Calculations on substitutional cadmium on the antimony site (Cd$_{Sb}$) in Cu$_{4}$InSb (F-43m) (sublattice concentration 1/4) with r2SCAN (remark: doubtful) yield an energy of substitution of -0.9 eV.

With SevenNet-0 (machine-learned potential), we obtain for substitutional gallium on the platinum site (Ga$_{Pt}$) in PtPdCuSn (I-4m2) (sublattice concentration 1/8) an energy of substitution of 0.6 eV.

With PBEsol, we obtain for substitutional phosphorus on the sulfur site (P$_{S}$) in CsYbS$_{2}$ (P6$_{3}$/mmc) (sublattice concentration 1/16) an energy of substitution of 2.6 eV.

Calculations on substitutional germanium on the silicon site (Ge$_{Si}$) in CaLaGaSi (Amm2) (sublattice concentration 1/7) with HSE06 yield an energy of substitution of -0.3 eV.

With r2SCAN, we obtain for Rb substituting for Ba in Ruddlesden-Popper Ba2SnO4 (I4/mmm) (1 in 10) an energy of substitution of 4.7 eV.

With MACE-MPA-0 (machine-learned potential), we obtain for Al substituting for Co in Fe7Co (Pmmm) (1 in 4) an energy of substitution of -0.4 eV.

Calculations on substitutional iodine on the selenium site (I$_{Se}$) in ordered CaSe$_{0.25}$Te$_{0.75}$ (Cmmm) (sublattice concentration 1/4) with r2SCAN yield an energy of substitution of 1.6 eV.

Calculations on substitutional tellurium on the selenium site (Te$_{Se}$) in TiSe (P-6m2) (sublattice concentration 1/18) with r²SCAN+D3(BJ)-ATM yield an energy of substitution of 1.5 eV.

With PBEsol, we obtain for substitutional rhodium on the niobium site (Rh$_{Nb}$) in KNbO$_{3}$ (Pm) (sublattice concentration 1/6) an energy of substitution of 8.4 eV.

With r2SCAN, we obtain for substitutional vanadium on the zinc site in ordered Cd$_{0.5}$Hg$_{0.25}$Zn$_{0.25}$Te (Amm2) (sublattice concentration 1/4) an energy of substitution of 0.7 eV.

Calculations on substitutional tin on the gallium site (Sn$_{Ga}$) in Sc$_{2}$Ni$_{4}$GaGe$_{3}$ (P-4m2) (sublattice concentration 1/4) with rVV10 (remark: doubtful: it includes the strain energy of another functional's geometry) yield an energy of substitution of 0.8 eV.

With r2SCAN, we obtain for substitutional lithium on the aluminum site (Li$_{Al}$) in PdAl$_{2}$ (Fm-3m) (sublattice concentration 1/32) (remark: doubtful) an energy of substitution of 0.9 eV.

Calculations on substitutional tungsten on the niobium site (W$_{Nb}$) in ordered Ta$_{0.5}$Nb$_{0.5}$Ru$_{2}$Rh (P4/mmm) (sublattice concentration 1/4) with optPBE-vdW (remark: doubtful: it includes the strain energy of another functional's geometry) yield an energy of substitution of 0.6 eV.

Calculations on substitutional iridium on the platinum site (Ir$_{Pt}$) in LaPtAuGa$_{2}$ (Cmme) (sublattice concentration 1/6) with r2SCAN yield an energy of substitution of 0.9 eV.

With r²SCAN+rVV10, we obtain for substitutional gold on the silver site (Au$_{Ag}$) in La$_{2}$AgCu$_{3}$ (Fmmm) (sublattice concentration 1/6) (remark: doubtful: it includes the strain energy of another functional's geometry) an energy of substitution of -1.2 eV.

Calculations on substitutional phosphorus on the nitrogen site (P$_{N}$) (site 1 of 3) in Mg$_{2}$TiSiN$_{4}$ (Pmn2$_{1}$) (sublattice concentration 1/16) with MACE-MPA-0 (machine-learned potential) yield an energy of substitution of 3.1 eV.